{"formula": "TaPd", "sg": "P4/mmm", "case": "(110) surface, 11.8 Å film", "xc": "DFT-PBEsol", "workfunction [eV]": 4.38}